According to r²SCAN+rVV10, the reaction InMe3 → InMe2* + Me* (dissociative adsorption) on bare GaAs(110) (1.35 nm² cell) has an In-As bond length of the newly formed bond in the product of 2.64 Å and a C-Ga bond length of the newly formed bond in the product of 1.97 Å.